DFT results

We ran PBEsol on HSE06 geometries on the vacancy–B complex (V$_{Ga}$–B$_{Ga}$) in GaN (charge 0, spin 3/2, about C1 symmetry, nucleus: Ga with 4 N at 1.92 to 1.95 Å, 5.44 Å from the atom with the most spin) (remark: the isotropic part lacks core polarization) and found that its ⁶⁹Ga isotropic hyperfine coupling is -28.5 MHz and its axial hyperfine coupling constant b of ⁶⁹Ga (with A∥ = a + 2b) is -0.53 MHz.